Simulation summary

PET-OMat-S+D3(BJ) (machine-learned potential) run on Y₂ScInN₄ (space group No. 67) finished: formation energy from the elements = -1.4 eV atom⁻¹